rev-vdW-DF2 gives Cp adsorbed on Rh(111) precovered with 4.0 CO per nm² (1.01 nm² cell) a shortest bond from adsorbate C to surface Rh of 2.12 Å and a longest C-C bond length within the adsorbate of 1.48 Å.